First-principles data

MoO$_8$WY$_2$ (C2); PBEsol+DMFT; largest persistent d-electron local moment in the paramagnet: 1.706 μ_B; largest instantaneous d-shell magnetic moment: 2.104 μ_B
Al$_2$CuNi (Fm$\bar{3}$m); PBEsol+DMFT; largest persistent d-electron local moment in the paramagnet: 0.000 μ_B; largest instantaneous d-shell magnetic moment: 0.913 μ_B; quasiparticle mass enhancement factor m*/m$_b$: 1.062
FeRhSi$_2$ (P4/mmm), on the lattice of FeCoSi2; PBEsol+DMFT; largest persistent d-electron local moment in the paramagnet: 0.585 μ_B; largest instantaneous d-shell magnetic moment: 1.642 μ_B; quasiparticle mass enhancement factor m*/m$_b$: 1.700
Br$_5$ClK$_2$V$_2$ (Amm2); PBEsol+DMFT (remark: not the ground state); largest persistent d-electron local moment in the paramagnet: 2.964 μ_B; largest instantaneous d-shell magnetic moment: 3.047 μ_B
Ag$_2$AlCo$_3$ (C2/m); PBEsol+DMFT; largest persistent d-electron local moment in the paramagnet: 1.081 μ_B; largest instantaneous d-shell magnetic moment: 1.670 μ_B; quasiparticle mass enhancement factor m*/m$_b$: 2.820
C$_2$Cr (P6/mmm), on the lattice of CrB2; PBEsol+DMFT; largest persistent d-electron local moment in the paramagnet: 1.908 μ_B; largest instantaneous d-shell magnetic moment: 2.671 μ_B
Mn$_3$Ni (Pm$\bar{3}$m); PBEsol+DMFT (remark: doubtful: the result may owe much to the strain of another method's geometry); largest persistent d-electron local moment in the paramagnet: 0.797 μ_B; largest instantaneous d-shell magnetic moment: 2.186 μ_B; quasiparticle mass enhancement factor m*/m$_b$: 1.996
CuRhScZr (F$\bar{4}$3m); PBEsol+DMFT; largest persistent d-electron local moment in the paramagnet: 0.041 μ_B; largest instantaneous d-shell magnetic moment: 1.219 μ_B; quasiparticle mass enhancement factor m*/m$_b$: 1.019
C49 Si$_2$Ti, +2% biaxial strain in the (100) plane, other dimensions held; PBEsol+DMFT; largest persistent d-electron local moment in the paramagnet: 0.094 μ_B; largest instantaneous d-shell magnetic moment: 1.632 μ_B; quasiparticle mass enhancement factor m*/m$_b$: 1.108
gamma AlTi; PBEsol+DMFT; largest persistent d-electron local moment in the paramagnet: 0.298 μ_B; largest instantaneous d-shell magnetic moment: 1.661 μ_B; quasiparticle mass enhancement factor m*/m$_b$: 1.304
AlNb (P6$_3$/mmc); PBEsol+DMFT; largest persistent d-electron local moment in the paramagnet: 0.093 μ_B; largest instantaneous d-shell magnetic moment: 1.741 μ_B; quasiparticle mass enhancement factor m*/m$_b$: 1.102
B$_2$Co$_3$Ho (P6/mmm), +3% uniaxial strain along [11-20]; PBEsol+DMFT; largest persistent d-electron local moment in the paramagnet: 0.148 μ_B; largest instantaneous d-shell magnetic moment: 1.419 μ_B; quasiparticle mass enhancement factor m*/m$_b$: 1.323